Formula; Case; Method; Remark; Bader charge of W (ground state) [e]; Bader charge of W (with the core hole, counting its charge) [e]; Adsorbate's gain of Bader electrons with the core hole (which overstates the charge transfer)
bare W(110) slab; "W atom (in Cl3W; bonded to 3 Cl, and to 4 W of the surface) of the adsorbed product of the step WCl4* → WCl3* + Cl* (earlier: WCl5 dissociates at its bond to Cl), coverage 0.88 per nm²"; r²SCAN on r²SCAN+rVV10 geometries; the product may have lower forms; 0.69; 0.28; 1.30